According to DFT (PBE), Ge3Si in P3m1, no. 156 has an enthalpy of formation of 0.03 eV per atom.

At the DFT (PBE) level, Pb4C3Ge in Amm2 shows an enthalpy of formation of 1.27 eV per atom.

At the DFT (PBE) level, CsAlH4 in Pnma shows an enthalpy of formation of -0.23 eV per atom. As measured, CsAlH4 (phase not stated) has a formation enthalpy of -165 kJ/mol (298 K).

According to PET-MAD-S 1.6 (machine-learned potential), InY3Al2N6 in P3m1, no. 156 has an enthalpy of formation of -1.26 eV per atom.